Relaxed structures from a DFT study of the reaction NiCl2* + H* → NiCl* + HCl* on Ni-terminated δ-Ni2Si(100) (axes b < a < c) precovered with 11.5 H per nm²

They can include metastable forms and reference structures, such as a clean host or a free molecule. Learned potentials proposed many of the starting structures, and made any amorphous part.

A slab (H12Ni48Si24), relaxed in rev-vdW-DF2 with the first 32 atoms held:
84
Lattice="10.2355 0 0 -0.551 10.2207 0 0 0 22.5" pbc="T T F"
Ni 0.311 1.679 6
Ni 7.85 4.234 6
Ni 5.154 6.789 6
Ni 2.457 9.344 6
Ni 4.737 0.949 6.646
Ni 2.041 3.504 6.646
Ni 9.58 6.059 6.646
Ni 6.883 8.614 6.646
Si 9.008 0.055 6.872
Si 6.311 2.61 6.872
Si 3.615 5.165 6.872
Si 0.918 7.72 6.872
Si 2.542 1.332 7.232
Si -0.155 3.887 7.232
Si 7.384 6.443 7.232
Si 4.687 8.998 7.232
Ni 8.507 2.226 7.459
Ni 5.81 4.782 7.459
Ni 3.114 7.337 7.459
Ni 0.417 9.892 7.459
Ni 6.777 0.401 8.104
Ni 4.081 2.956 8.104
Ni 1.384 5.511 8.104
Ni 8.923 8.067 8.104
Ni 0.762 2.154 8.508
Ni 8.3 4.709 8.508
Ni 5.604 7.264 8.508
Ni 2.907 9.819 8.508
Ni 9.268 0.329 9.154
Ni 6.571 2.884 9.154
Ni 3.874 5.439 9.154
Ni 1.178 7.994 9.154
Si 7.124 8.872 9.234
Si 2.311 3.77 9.333
Si 4.979 1.227 9.354
Si 9.836 6.329 9.406
Si 3.353 7.6 9.743
Si 0.671 10.156 9.734
Si 8.735 2.487 9.766
Si 6.063 5.019 9.782
Ni 0.109 4.152 9.93
Ni 4.902 9.245 9.931
Ni 2.77 1.589 9.998
Ni 7.629 6.694 9.986
Ni 1.875 5.995 10.543
Ni 7.124 0.91 10.554
Ni 4.549 3.395 10.56
Ni 9.414 8.525 10.591
Ni 7.998 4.321 10.988
Ni 5.094 6.752 11.025
Ni 0.297 1.675 11.051
Ni 2.422 9.321 11.056
Ni 6.778 8.573 11.411
Ni 4.688 0.832 11.584
Ni 2.011 3.482 11.557
Ni 9.551 6.122 11.704
Si 8.986 0.095 11.789
Si 0.912 7.7 12.033
Si 3.609 5.09 12.107
Si -0.125 3.836 12.239
Ni 5.881 4.665 12.291
Si 4.7 8.963 12.343
Si 2.503 1.296 12.353
Si 6.093 2.335 12.445
Ni 8.379 2.271 12.358
Si 7.327 6.521 12.35
H 7.425 3.724 12.45
Ni 3.104 7.308 12.543
Ni 0.367 9.834 12.523
Ni 3.978 2.919 12.921
Ni 1.414 5.523 12.923
Ni 6.986 0.196 12.994
Ni 8.592 8.36 13.009
H -0.175 5.386 13.267
H 6.402 5.605 13.475
H 1.618 0.525 13.598
H 3.986 8.049 13.607
H 7.655 1.528 13.728
H 3.247 1.893 13.846
H 2.277 6.643 13.779
H 7.963 7.145 13.849
H -0.364 9.053 13.777
H 7.542 9.388 13.756
H 5.297 9.744 13.856
